1. (100) AgCuF₃ surface (Pnma), 8.3 Å film: HISS (remark: doubtful: the cells may differ in a second way, such as a distortion that only some of them made, so their differences needn't come from the stated change) calculated Eg 3.94 eV
2. (10-10) CdMgS₃Zn surface (P6₃mc), 10.3 Å film: EV93 calculated Eg 0.52 eV
3. Ge₂YZn₂ (Cmcm): HSE06 calculated Eg 0.00 eV
4. AsSe (Fm-3m): HSE06 calculated Eg 0.00 eV [experiment: AsSe (amorphous): optical gap 1.55 eV (298 K, glass; edge at 15% transmission, 0.178 cm thick (absorption about 8 cm-1), optical transmission)]